Computed values

1. LiAlCr4S8 in F-43m: r²SCAN MFA critical temperature T_c 176 K, asymptotic Curie temperature 142 K, bandwidth of the spin-wave dispersion 43 meV, spin-wave velocity along the fastest direction 2.2 km s⁻¹
2. TaV2Ga in P4/mmm, tetragonal: r²SCAN (remark: With all its spins parallel, the crystal lies 76 meV per spin above this order in r2SCAN, which is far less than in the model. So its spins don't follow the model, and none of these values can be relied on) MFA critical temperature T_c 1290 K, asymptotic Curie temperature -955 K, bandwidth of the spin-wave dispersion 496 meV, spin-wave velocity along the fastest direction 140 km s⁻¹